First-principles data

At the PBEsol+DMFT level, the (010) surface plane of Sc3Ru2Co (Cmmm) (t_film = 6.6 Å) shows a maximum dynamically screened moment of a d shell in the paramagnetic state of 0.583 Bohr magnetons, a maximum instantaneous local moment of a d shell of 1.481 Bohr magnetons and a mass enhancement factor of 1.488.
According to PBEsol+DMFT, BaCoSe2O8 (R-3) has a maximum dynamically screened moment of a d shell in the paramagnetic state of 2.863 Bohr magnetons and a maximum instantaneous local moment of a d shell of 2.891 Bohr magnetons.
At the PBEsol+DMFT level, ScTiNi2 (P4/mmm) shows a maximum dynamically screened moment of a d shell in the paramagnetic state of 0.137 Bohr magnetons and a maximum instantaneous local moment of a d shell of 1.629 Bohr magnetons.
At the PBEsol+DMFT level, the (101) surface plane of NiAuSn4 (P4/mmm) (t_film = 11.2 Å) shows a maximum dynamically screened moment of a d shell in the paramagnetic state of 0.058 Bohr magnetons, a maximum instantaneous local moment of a d shell of 0.961 Bohr magnetons and a mass enhancement factor of 1.074.
At the PBEsol+DMFT level, MoReSn2S8 (P1) shows a maximum dynamically screened moment of a d shell in the paramagnetic state of 0.200 Bohr magnetons and a maximum instantaneous local moment of a d shell of 1.772 Bohr magnetons.
At the PBEsol+DMFT level, Mn3Al2Si3 (P-1) shows a maximum dynamically screened moment of a d shell in the paramagnetic state of 0.742 Bohr magnetons and a maximum instantaneous local moment of a d shell of 2.000 Bohr magnetons.
According to PBEsol+DMFT, the (010) surface plane of RuIrO4 (Cmmm) (t_film = 9.5 Å) has a maximum dynamically screened moment of a d shell in the paramagnetic state of 0.398 Bohr magnetons, a maximum instantaneous local moment of a d shell of 1.484 Bohr magnetons and a mass enhancement factor of 1.240.
At the PBEsol+DMFT level, manganese at the iron position (MnFe) in Fe2TiO5 (C2/c) (1 of 8 replaced) shows a maximum dynamically screened moment of a d shell in the paramagnetic state of 4.686 Bohr magnetons and a maximum instantaneous local moment of a d shell of 4.717 Bohr magnetons.
According to PBEsol+DMFT, iridium at the magnesium position (IrMg) in wolframite-type MgMoO4 (P2/c) (1 of 4 replaced) has a maximum dynamically screened moment of a d shell in the paramagnetic state of 0.295 Bohr magnetons and a maximum instantaneous local moment of a d shell of 1.588 Bohr magnetons.
At the PBEsol+DMFT level, MnV2S6 (C2/m) shows a maximum dynamically screened moment of a d shell in the paramagnetic state of 1.582 Bohr magnetons, a maximum instantaneous local moment of a d shell of 2.343 Bohr magnetons and a mass enhancement factor of 2.127.
At the PBEsol+DMFT level, palladium at the manganese position (PdMn) in AlB2-type MnB2 (1 of 8 replaced) (remark: not the ground state) shows a maximum dynamically screened moment of a d shell in the paramagnetic state of 2.317 Bohr magnetons and a maximum instantaneous local moment of a d shell of 2.822 Bohr magnetons.
At the PBEsol+DMFT level, a sheet of Sb2CrS6 (C2/m) (layer number N = 1) shows a maximum dynamically screened moment of a d shell in the paramagnetic state of 2.834 Bohr magnetons and a maximum instantaneous local moment of a d shell of 3.127 Bohr magnetons.
According to PBEsol+DMFT, chromium at the iron position (CrFe) in Fe2AlGe (Fm-3m) (1 of 16 replaced) has a maximum dynamically screened moment of a d shell in the paramagnetic state of 2.358 Bohr magnetons and a maximum instantaneous local moment of a d shell of 2.846 Bohr magnetons.
At the PBEsol+DMFT level, Fe6Pt5Ni (Immm) shows a maximum dynamically screened moment of a d shell in the paramagnetic state of 2.634 Bohr magnetons and a maximum instantaneous local moment of a d shell of 2.846 Bohr magnetons.
At the PBEsol+DMFT level, manganese at the copper position (MnCu) in Pt2CuAl (P4/mmm) (Mn doping level: 12.5%) shows a maximum dynamically screened moment of a d shell in the paramagnetic state of 3.746 Bohr magnetons and a maximum instantaneous local moment of a d shell of 3.875 Bohr magnetons.
At the PBEsol+DMFT level, the (110) surface plane of MgMnRhPt (F-43m) (t_film = 6.5 Å) shows a maximum dynamically screened moment of a d shell in the paramagnetic state of 4.000 Bohr magnetons and a maximum instantaneous local moment of a d shell of 4.090 Bohr magnetons.
According to PBEsol+DMFT, MnBiS2 (C2/m) has a maximum dynamically screened moment of a d shell in the paramagnetic state of 2.581 Bohr magnetons and a maximum instantaneous local moment of a d shell of 2.948 Bohr magnetons.
At the PBEsol+DMFT level, KRuOCl4 (C2/m) shows a maximum dynamically screened moment of a d shell in the paramagnetic state of 1.080 Bohr magnetons and a maximum instantaneous local moment of a d shell of 1.909 Bohr magnetons.
According to PBEsol+DMFT, MgRuFeP2 (I-4m2) has a maximum dynamically screened moment of a d shell in the paramagnetic state of 0.268 Bohr magnetons and a maximum instantaneous local moment of a d shell of 1.674 Bohr magnetons.
At the PBEsol+DMFT level, Ti2Pt3Zn2 (R-3m) shows a maximum dynamically screened moment of a d shell in the paramagnetic state of 0.136 Bohr magnetons, a maximum instantaneous local moment of a d shell of 1.586 Bohr magnetons and a mass enhancement factor of 1.136.
At the PBEsol+DMFT level, the (001) surface of Co2Al3 (I4/mmm) (14.1 Å film) shows a maximum dynamically screened moment of a d shell in the paramagnetic state of 0.362 Bohr magnetons, a maximum instantaneous local moment of a d shell of 1.345 Bohr magnetons and a mass enhancement factor of 1.599.
According to PBEsol+DMFT, a neutral Co vacancy in TaIrCo4 (F-43m) (24-atom cell) has a maximum dynamically screened moment of a d shell in the paramagnetic state of 0.722 Bohr magnetons and a maximum instantaneous local moment of a d shell of 1.590 Bohr magnetons.
At the PBEsol+DMFT level, silicon at the antimony position (SiSb) (site 1 of 2) in MnCoSb (Fm-3m) (1 of 8 replaced) shows a maximum dynamically screened moment of a d shell in the paramagnetic state of 3.611 Bohr magnetons and a maximum instantaneous local moment of a d shell of 3.742 Bohr magnetons.
At the PBEsol+DMFT level, a neutral vacant cobalt site (VCo) (next to 4 Al, 4 Co, 3 Ni and 1 Pt) in Co4PtNiAl2 (C2/m) (periodic cell with 32 atoms) shows a maximum dynamically screened moment of a d shell in the paramagnetic state of 0.809 Bohr magnetons and a maximum instantaneous local moment of a d shell of 1.558 Bohr magnetons.
According to PBEsol+DMFT, a neutral vacant lanthanum site (VLa) in LaCu2O4 (I4_1/a) (periodic cell with 28 atoms) has a maximum dynamically screened moment of a d shell in the paramagnetic state of 0.148 Bohr magnetons and a maximum instantaneous local moment of a d shell of 0.835 Bohr magnetons.
According to PBEsol+DMFT, ZrTi3Fe2As3 (Amm2) has a maximum dynamically screened moment of a d shell in the paramagnetic state of 1.235 Bohr magnetons, a maximum instantaneous local moment of a d shell of 2.037 Bohr magnetons and a mass enhancement factor of 2.696.
According to PBEsol+DMFT, cadmium at the indium position (CdIn) (8-fold site) in SrFe2In3 (Cmcm) (1 of 12 replaced) (remark: not the ground state) has a maximum dynamically screened moment of a d shell in the paramagnetic state of 2.325 Bohr magnetons and a maximum instantaneous local moment of a d shell of 2.594 Bohr magnetons.
At the PBEsol+DMFT level, the (001) surface plane of CoPd2 (I4/mmm) (t_film = 5.5 Å) shows a maximum dynamically screened moment of a d shell in the paramagnetic state of 1.887 Bohr magnetons and a maximum instantaneous local moment of a d shell of 2.001 Bohr magnetons.
According to PBEsol+DMFT, WV3SeTe7 (Cm) has a maximum dynamically screened moment of a d shell in the paramagnetic state of 0.779 Bohr magnetons and a maximum instantaneous local moment of a d shell of 2.003 Bohr magnetons.
At the PBEsol+DMFT level, NiB4 (R-3m) shows a maximum dynamically screened moment of a d shell in the paramagnetic state of 0.035 Bohr magnetons and a maximum instantaneous local moment of a d shell of 1.051 Bohr magnetons.
According to PBEsol+DMFT, BaFeRhP2 (I-4m2) has a maximum dynamically screened moment of a d shell in the paramagnetic state of 0.179 Bohr magnetons, a maximum instantaneous local moment of a d shell of 1.752 Bohr magnetons and a mass enhancement factor of 1.214.
At the PBEsol+DMFT level, gallium at the iron position (GaFe) in B2 FeAl (1 of 16 replaced) shows a maximum dynamically screened moment of a d shell in the paramagnetic state of 0.855 Bohr magnetons and a maximum instantaneous local moment of a d shell of 1.821 Bohr magnetons.